1. baddeleyite (ZrO2), tantalum-scandium pair (Ta_Zr–Sc_Zr), charge +1, spin 1/2, about C1 symmetry, nucleus: Ta with 7 O at 1.94 to 2.22 Å, part of the defect, 4.83 Å from the atom with the most spin: PBEsol on HSE06 geometries (remark: transition-metal guests' couplings missed their lab check; the isotropic part lacks core polarization) tantalum-181 axial hyperfine constant (A∥ − a)/2 0.07 MHz
2. HfO2 in Pca21, Mg on Hf's site next to Ta on Hf's site, charge 0, spin 1/2, about C1 symmetry, nucleus: Ta with 7 O at 1.86 to 2.22 Å, part of the defect, 3.49 Å from the atom with the most spin: HSE06 (remark: transition-metal guests' couplings missed their lab check; this charge is never the stable one; the electron may be partly the host's own; the isotropic part lacks core polarization; in a test radical the isotropic part was over 25% off the all-electron value) tantalum-181 axial hyperfine constant (A∥ − a)/2 0.10 MHz